crystal & symmetry & case & theory & remark & result & measured \\
\hline
CdZnSe2 & Cm & (010) surface, 6.2 Å film & PBE & doubtful: it includes the strain energy of another functional's geometry & surface energy per unit area 0.24 J m⁻² & - \\
tetragonal HgCd₂S₃ & I4̄m2, tetragonal & neutral Hg vacancy (V(Hg)), referenced to the elemental phases, 30 atoms per supercell, biaxial ε∥ = +1% in (001) & PBEsol & - & formation energy E_f 2.91 eV & - \\
MgCoO2 & Pc & neutral Mg vacancy, 32-atom cell & PBEsol & - & calculated widest DOS gap near the Fermi level EF 0.248 eV; calculated energy gap between occupied and unoccupied states 0.000 eV & - \\
HgTe & I-4m2 & (100) surface, 8.8 Å film & PBE & - & WF 4.60 eV & HgTe (F-43m): work function = 5.9 eV \\
SbInSeTe₂ & - & neutral Te antisite on the Se site (Te(Se)) in a sheet, 35 atoms per supercell, pure elements as reference & PBEsol & - & formation energy E_f 0.41 eV & - \\
monoclinic Hg₂P₃Cl & C2/c, monoclinic & (001) slab, 11.2-Å-thick slab & PBE0@PBE & - & electron affinity χ 4.61 eV & - \\
monoclinic Pb₃Sn₃Ge₆Si₈ & Pm, monoclinic & - & LDA & doubtful: it includes the strain energy of another functional's geometry & formation energy 0.23 eV per atom & - \\
monoclinic TiHfS₂Se₂ & Cm, monoclinic & two-dimensional structure, 2-layer & r2SCAN+rVV10 & - & energy of cleavage 0.33 J m⁻² & - \\
tetragonal Al₄Sr & I4/mmm, tetragonal & (100) slab, 6.6-Å-thick slab & PBEsol & - & average nearest-neighbor distance 2.803 Å; height difference between the highest and lowest nuclei in the film 4.739 Å; closest atom–atom distance 2.612 Å & - \\
tetragonal ordered W₀.₇₅Mo₀.₂₅O₃ & P4, tetragonal & Ta on the W site (Ta(W)) (site 1 of 3), 1-in-6 replacement & WC & doubtful: it includes the strain energy of another functional's geometry & substitution energy -0.48 eV & - \\
monoclinic Al₂Cu₃ & C2/m, monoclinic & (001) slab, 4.3-Å-thick slab & PBE & - & D(E) averaged from about 0.2 eV below to about 0.2 eV above EF 0.452 states/eV per atom & - \\
Zr2SSe2Te & P3m1 & I substituting for Te (site 2 of 2), 1 in 8 & LDA & - & D(E) averaged from about 0.4 eV below to about 0.4 eV above EF 0.435 states/eV per atom & - \\